First-principles data

## tetragonal InTiN$_2$ [#123], 1 + 1 superlattice
MS2 results
density of states N(E) averaged over approximately E$_F$ ± 0.4 eV: 0.417 states/eV per atom

## rocksalt ZrC
BLYP results
density of states N(E) averaged over approximately E$_F$ ± 0.4 eV: 0.165 states/eV per atom
orientationally averaged unscreened plasma frequency: 3.032 eV
ρ$_{0λ}$ averaged over transport directions: 33.73 10⁻¹⁶ Ω m²

## cubic Pb [#225]
DFT (PBEsol) results
remark: doubtful
density of states N(E) averaged over approximately E$_F$ ± 0.4 eV: 0.489 states/eV per atom

## hexagonal Be$_7$Hf [#187]
DFT (PBEsol) results
density of states N(E) averaged over approximately E$_F$ ± 0.4 eV: 0.475 states/eV per atom
highest Gamma-point phonon wavenumber of the calculated cell: 626.9 cm⁻¹